Calculated properties

crystal  space group  case  method  result  experimental value
B1 PbTe  -  -  PET-OMAD-S (machine-learned potential)  bulk modulus B0 39 GPa  bulk modulus 39.8 GPa
B3 AlAs  -  uniaxial [001] strain of +1.5%  r²SCAN  strain energy per atom 1.316 meV per atom; longitudinal stress in uniaxial tension (+) or compression (−) 1.266 GPa  -
SnHfO4  Pnc2  -  SevenNet-0 (machine-learned potential)  V/N 12 Å³ per atom  -
YSc6AlN8  Pmm2  applied [001]–[100] shear of +4.5%  GGA-PBE  average nearest-neighbour interatomic distance 2.175 Å; shortest bond length from Y to its first coordination sphere 2.282 Å; maximum distance from Y to its first-shell neighbors 2.398 Å  -